Cs2NaMoBr6 (Fm-3m) by r²SCAN+U+rVV10 → maximum local magnetic moment 2.31 Bohr magnetons, magnetization 0.00 T, energy gain of the FM state over the most stable alternative spin configuration -3 meV per magnetic atom